Relaxed structures from a DFT study of these cases:
- cleavage on the (101) plane of Ga2O3 (C2/m); β-gallia-type structure, axes b < c < a, β = 104°
- the (101) surface of Ga2O3 (C2/m); β-gallia-type structure, axes b < c < a, β = 104°, a corrugated cut whose sides interlock by 1.27 Å, with Ga outermost on both sides

They can include metastable forms, forms that only their symmetry keeps from distorting, and reference structures, such as a clean host or a free molecule. Many lattices were held, and may come from another functional. Learned potentials proposed many of the starting structures, and made any amorphous part.

A slab (28 Ga and 42 O atoms), relaxed in r2SCAN with the first 14 atoms held:
70
Lattice="3.045 0 0 0 14.7823 0 0 0 29.2" pbc="T T F"
Ga 0 5.148 12.877
Ga 0 11.836 13.287
Ga 0 1.928 13.539
Ga 0 8.615 13.949
O 1.522 2.701 14.474
O 1.522 12.525 14.522
O 0 0.287 14.575
O 1.522 7.806 14.596
O 0 10.35 14.649
O 0 5.392 14.698
Ga 1.522 14.26 15.222
Ga 1.522 6.165 15.632
Ga 1.522 11.039 15.885
Ga 1.522 2.945 16.294
O 0 9.188 7.277
O 1.522 1.765 7.412
O 1.522 6.669 7.37
O 0 14.012 7.442
O 0 4.384 7.72
Ga 0 7.369 7.841
Ga 1.522 0.064 8.008
Ga 0 2.667 8.025
Ga 1.522 9.89 7.998
O 1.522 11.705 7.954
Ga 0 12.582 8.725
Ga 0 5.055 9.38
O 1.522 9.122 9.736
O 1.522 13.88 9.653
O 0 2.015 9.843
O 0 6.868 9.851
O 1.522 4.376 10.171
O 0 11.482 10.219
Ga 1.522 10.6 10.782
Ga 1.522 2.665 10.945
Ga 1.522 7.584 11.05
Ga 1.522 14.229 11.505
O 0 8.411 12.058
O 1.522 1.176 12.222
O 0 3.369 12.225
O 0 13.443 12.181
O 1.522 6.014 12.26
O 1.522 10.968 12.526
O 0 11.907 16.645
O 0 2.079 16.911
O 1.522 4.724 16.946
O 0 6.917 16.949
O 1.522 9.432 16.99
O 1.522 14.465 17.113
Ga 0 8.647 17.666
Ga 0 0.509 18.121
Ga 0 5.428 18.227
Ga 0 12.275 18.389
O 0 3.717 19
O 1.522 11.394 18.952
O 1.522 1.225 19.32
O 1.522 6.078 19.328
O 0 13.753 19.435
O 0 8.995 19.518
Ga 1.522 3.038 19.791
Ga 1.522 10.293 20.447
Ga 1.522 5.426 21.147
Ga 0 8.029 21.164
O 0 11.171 21.217
Ga 0 12.985 21.173
Ga 1.522 0.724 21.331
O 1.522 3.709 21.451
O 1.522 8.863 21.729
O 0 1.424 21.802
O 0 6.328 21.759
O 1.522 13.687 21.894

A slab (28 Ga and 42 O atoms), relaxed in r2SCAN with the first 18 atoms held:
70
Lattice="3.045 0 0 0 14.7823 0 0 0 30.2" pbc="T T F"
Ga 1.522 14.286 13.287
O 0 8.372 13.811
O 0 3.414 13.86
O 1.522 5.957 13.913
O 0 13.477 13.934
O 1.522 1.238 13.987
O 1.522 11.063 14.035
Ga 0 5.148 14.56
Ga 0 11.836 14.97
Ga 0 1.928 15.222
Ga 0 8.615 15.632
O 1.522 2.701 16.157
O 1.522 12.525 16.206
O 0 0.287 16.259
O 1.522 7.806 16.279
O 0 10.35 16.332
O 0 5.392 16.381
Ga 1.522 14.26 16.906
O 1.522 0.197 6.708
O 0 12.342 7.225
Ga 0 1.054 7.321
O 0 2.87 7.251
Ga 1.522 13.303 7.65
Ga 1.522 3.664 8.332
Ga 1.522 10.701 8.761
O 0 9.767 8.853
O 0 14.606 8.982
O 0 4.604 9.053
O 1.522 2.064 9.371
O 1.522 7.326 9.391
O 1.522 12.399 9.461
Ga 0 1.319 10.135
Ga 0 8.041 10.095
Ga 0 13.145 10.543
Ga 0 5.141 10.848
O 1.522 9.03 11.447
O 1.522 14.086 11.411
O 1.522 4.27 11.482
O 0 11.546 11.584
O 0 6.795 11.701
O 0 1.844 11.841
Ga 1.522 10.676 12.241
Ga 1.522 2.751 12.664
Ga 1.522 7.578 12.833
Ga 1.522 6.186 17.36
Ga 1.522 11.013 17.528
Ga 1.522 3.088 17.952
O 0 11.92 18.351
O 0 6.969 18.491
O 0 2.218 18.609
O 1.522 4.734 18.746
O 1.522 9.493 18.711
O 1.522 14.46 18.781
Ga 0 8.623 19.345
Ga 0 0.619 19.65
Ga 0 5.723 20.098
Ga 0 12.445 20.057
O 1.522 1.365 20.731
O 1.522 6.438 20.801
O 1.522 11.7 20.822
O 0 9.159 21.139
O 0 13.939 21.21
O 0 3.996 21.339
Ga 1.522 3.062 21.431
Ga 1.522 10.099 21.86
Ga 1.522 0.461 22.542
O 0 10.893 22.942
Ga 0 12.71 22.871
O 0 1.421 22.968
O 1.522 13.567 23.485

A slab (28 Ga and 42 O atoms), relaxed in r2SCAN with the first 18 atoms held:
70
Lattice="3.045 0 0 0 14.7823 0 0 0 30.2" pbc="T T F"
Ga 1.522 14.286 13.287
O 0 8.372 13.811
O 0 3.414 13.86
O 1.522 5.957 13.913
O 0 13.477 13.934
O 1.522 1.238 13.987
O 1.522 11.063 14.035
Ga 0 5.148 14.56
Ga 0 11.836 14.97
Ga 0 1.928 15.222
Ga 0 8.615 15.632
O 1.522 2.701 16.157
O 1.522 12.525 16.206
O 0 0.287 16.259
O 1.522 7.806 16.279
O 0 10.35 16.332
O 0 5.392 16.381
Ga 1.522 14.26 16.906
O 1.522 0.354 6.491
Ga 0 1.247 6.964
O 1.522 12.09 7.03
O 0 3.035 7.171
Ga 1.522 13.649 7.897
Ga 1.522 3.737 8.328
Ga 1.522 10.867 8.393
O 0 14.669 8.642
O 0 9.969 8.873
O 0 4.609 9.088
O 1.522 2.035 9.268
O 1.522 7.426 9.321
O 1.522 12.509 9.566
Ga 0 8.187 9.98
Ga 0 1.342 10.05
Ga 0 13.003 10.694
Ga 0 5.163 10.886
O 1.522 8.993 11.438
O 1.522 14.124 11.417
O 1.522 4.255 11.474
O 0 6.807 11.678
O 0 11.491 11.713
O 0 1.844 11.775
Ga 1.522 10.582 12.277
Ga 1.522 2.744 12.657
Ga 1.522 7.56 12.8
Ga 1.522 6.203 17.393
Ga 1.522 11.02 17.536
Ga 1.522 3.181 17.916
O 0 11.92 18.418
O 0 2.273 18.48
O 0 6.957 18.514
O 1.522 9.509 18.719
O 1.522 4.771 18.754
O 1.522 14.422 18.775
Ga 0 8.601 19.306
Ga 0 0.761 19.499
Ga 0 12.422 20.142
Ga 0 5.577 20.213
O 1.522 1.255 20.627
O 1.522 6.337 20.871
O 1.522 11.729 20.925
O 0 9.154 21.105
O 0 3.794 21.32
O 0 13.877 21.551
Ga 1.522 2.896 21.799
Ga 1.522 10.027 21.864
Ga 1.522 0.115 22.295
O 0 10.728 23.021
O 1.522 1.674 23.163
Ga 0 12.517 23.229
O 1.522 13.409 23.701

A slab (28 Ga and 42 O atoms), relaxed in r2SCAN with the first 18 atoms held:
70
Lattice="3.045 0 0 0 14.7823 0 0 0 30.2" pbc="T T F"
Ga 1.522 14.286 13.287
O 0 8.372 13.811
O 0 3.414 13.86
O 1.522 5.957 13.913
O 0 13.477 13.934
O 1.522 1.238 13.987
O 1.522 11.063 14.035
Ga 0 5.148 14.56
Ga 0 11.836 14.97
Ga 0 1.928 15.222
Ga 0 8.615 15.632
O 1.522 2.701 16.157
O 1.522 12.525 16.206
O 0 0.287 16.259
O 1.522 7.806 16.279
O 0 10.35 16.332
O 0 5.392 16.381
Ga 1.522 14.26 16.906
O 1.316 0.209 6.68
Ga 2.829 1.108 7.245
O 2.984 2.914 7.224
O 2.675 12.365 7.295
Ga 1.169 13.413 7.823
Ga 1.549 3.696 8.341
Ga 2.171 10.905 8.501
O 0.633 9.942 8.71
O 2.996 14.631 8.913
O 0.051 4.615 9.071
O 1.565 2.055 9.333
O 2.097 7.507 9.259
O 1.463 12.44 9.516
Ga 0.572 8.166 9.955
Ga 0.053 1.327 10.113
Ga 2.967 13.113 10.618
Ga 0.029 5.148 10.884
O 1.459 14.12 11.418
O 1.556 4.247 11.472
O 1.44 9.031 11.485
O 2.955 11.546 11.634
O 0.12 6.799 11.659
O 0.014 1.841 11.823
Ga 1.428 10.663 12.249
Ga 1.537 2.746 12.667
Ga 1.56 7.574 12.813
Ga 1.485 6.189 17.379
Ga 1.508 11.018 17.525
Ga 1.617 3.1 17.944
O 3.031 11.923 18.369
O 2.925 6.964 18.534
O 0.09 2.218 18.558
O 1.605 4.733 18.708
O 1.489 9.516 18.721
O 1.586 14.426 18.774
Ga 3.016 8.616 19.309
Ga 0.078 0.65 19.575
Ga 2.992 12.436 20.079
Ga 2.473 5.598 20.237
O 1.582 1.324 20.676
O 0.948 6.257 20.933
O 1.48 11.708 20.86
O 2.994 9.149 21.121
O 0.049 13.915 21.279
O 2.412 3.821 21.482
Ga 0.874 2.859 21.692
Ga 1.496 10.068 21.852
Ga 1.876 0.35 22.37
O 0.37 1.399 22.897
Ga 0.216 12.655 22.947
O 0.061 10.849 22.969
O 1.729 13.554 23.513

A slab (28 Ga and 42 O atoms), relaxed in r2SCAN with the first 18 atoms held:
70
Lattice="3.045 0 0 0 14.7823 0 0 0 30.2" pbc="T T F"
Ga 1.523 14.286 13.287
O 0 8.372 13.811
O 0 3.414 13.86
O 1.523 5.958 13.913
O 0 13.477 13.934
O 1.523 1.239 13.987
O 1.523 11.063 14.035
Ga 0 5.149 14.56
Ga 0 11.836 14.97
Ga 0 1.928 15.222
Ga 0 8.615 15.632
O 1.523 2.701 16.157
O 1.523 12.525 16.206
O 0 0.287 16.259
O 1.523 7.806 16.279
O 0 10.35 16.332
O 0 5.392 16.381
Ga 1.523 14.26 16.906
O 1.521 14.298 6.579
O 0.001 2.12 6.886
O 1.528 4.872 6.94
Ga 3.044 0.143 7.209
Ga 1.524 3.098 7.269
Ga 1.54 5.811 8.445
O 0.02 9.907 9.011
O 3.042 0.185 9.151
O 1.528 2.73 9.191
O 1.542 7.543 9.208
Ga 1.544 10.88 9.216
O 0.016 5.228 9.349
O 1.516 12.621 9.36
Ga 0.007 1.875 9.812
Ga 0.02 8.253 10.162
Ga 3.034 13.5 10.354
Ga 0.009 5.149 11.155
O 1.522 9.085 11.384
O 3.03 11.537 11.447
O 1.514 14.063 11.472
O 0.007 2.001 11.661
O 1.531 4.35 11.701
O 0.006 6.934 11.685
Ga 1.508 10.826 12.213
Ga 1.529 2.673 12.632
Ga 1.525 7.63 12.865
Ga 1.522 6.132 17.327
Ga 1.533 11.091 17.56
Ga 1.528 2.938 17.979
O 3.043 6.83 18.506
O 1.522 9.413 18.49
O 0.01 11.761 18.532
O 0.005 2.229 18.745
O 1.527 14.487 18.72
O 1.524 4.68 18.811
Ga 3.044 8.615 19.036
Ga 0.005 0.272 19.839
Ga 3.036 5.519 20.033
Ga 0.019 11.889 20.382
O 1.526 1.154 20.831
O 3.036 8.541 20.843
Ga 1.517 2.897 20.979
O 1.513 6.229 20.985
O 1.54 11.035 21.005
O 0.008 13.582 21.041
O 3.04 3.867 21.186
Ga 1.512 7.962 21.749
Ga 1.537 10.671 22.929
Ga 0.011 13.627 22.983
O 1.521 8.897 23.256
O 0.014 11.649 23.31
O 1.534 14.255 23.614
